- KMgH3 (Pm-3m), -2.25% uniaxial strain along [111]: PBEsol me* 0.35 m0
- L12 ScGa3, -2.25% biaxial strain parallel to (111), zero out-of-plane strain: PBEsol (remark: without LO-TO splitting) highest optical phonon frequency at Γ 281 cm^-1
- Mo3Al5 (P4/mmm), on the lattice of Nb3Al5: LDA DOS within ~0.2 eV of EF 0.883 states/eV per atom
- ScInN2 (P-4m2, No. 115), +0.5% equibiaxial strain in (001): PET-MAD-S 1.6 (machine-learned potential) E(ε) − E(0) 0.302 meV/atom, mean biaxial stress (tension positive) 0.636 GPa
- NiCuAl (I4mm): PBE DOS within ~0.2 eV of EF 0.449 states/eV per atom, average vF 6.552 10⁵ m/s
- MgGeO2 (R-3m, No. 166): PBE0@PBE computed direct gap Eg,dir 3.139 eV
- ZrRuNiSi2 (I-4m2, No. 119): r2SCAN mean atomic volume 14.5 A^3/atom
- HgZn2S3 (P3m1, No. 156): WC me* 0.10 m0
- ZnSiN2 (R3m, No. 160): GLLB-SC harmonic mean of the directional hole effective masses 0.738 m0
- SrSi2 (P-3m1): PBEsol bulk modulus 59 GPa [experimental value: SrSi2 (SrSi2 type, P4332): bulk modulus 50.3 GPa]
- diamond-cubic Ge (Fd-3m, No. 227), +0.75% equibiaxial strain in (001): PBEsol bulk modulus 65 GPa [experimental value: unstrained Ge (diamond structure, Fd-3m): bulk modulus 77 GPa (single crystal)]
- K4BeP2 (R-3m, No. 166): PBE0@PBE computed direct gap Eg,dir 2.612 eV